crystal & symmetry & theory & result \\
\hline
Cr3Zr2Si5 & Ibam, #72 & r²SCAN & formation energy -0.39 eV per atom \\
Cu2SiO3 & I4/mmm, #139 & r²SCAN & density 3.51 g/cm³; energy above competing phases 154 meV/atom; cohesive energy 5.11 eV/atom \\